Calculated properties

Ba3NiON2 (P4/mmm, #123) | r²SCAN | ΔE_f -1.23 eV/atom
Ba6Fe8S15 (I4/m, #87) | r²SCAN | ΔE_f -1.39 eV/atom
Ba6Y2W3O18 (R-3m, #166) | r²SCAN | ΔE_f -3.13 eV/atom
TlPd3O4 (Fm-3m, #225) | r²SCAN | ΔE_f -0.73 eV/atom